Calculated properties

compound & space group & case & method & remark & defect formation energy [eV] \\
\hline
monoclinic SrGeN2 & P21/c, monoclinic & neutral interstitial Ge, 32-atom supercell, referenced to the pure elements & LDA & doubtful: it includes the strain energy of another functional's geometry & 3.3 \\
V4Mo5 & C2/m & neutral Mo vacancy (site 2 of 3), 36-atom cell, V-rich & r2SCAN & - & 3.7 \\
clinopyroxene NaInGe2O6 & - & neutral O vacancy defect (2-fold site), 40-atom supercell, referenced to the pure elements & PBEsol & - & 3.5 \\
FeCoSi & P-62m & neutral Fe-on-Co antisite, 27-atom cell, from the pure elements & r2SCAN & - & 0.3 \\
ScHf4In5 & P4/mmm & neutral In-on-Sc antisite, 40-atom cell, from the pure elements & PBEsol & - & 0.8 \\
Sr2Fe2OSe2F2 & I4/mmm & neutral Fe vacancy, 36-atom cell, from the pure elements & r2SCAN & doubtful: the reference from which the result counts may be unsound & 0.3 \\
monoclinic Ga2AlB3As6 & Cm, monoclinic & neutral B vacancy defect (site 3 of 3), 48-atom supercell, referenced to the pure elements & r2SCAN & - & 1.8 \\
trigonal TaW3Mo2N6 & P3m1, trigonal & neutral N vacancy defect (site 3 of 6), 48-atom supercell, referenced to the pure elements & r2SCAN & - & 1.3 \\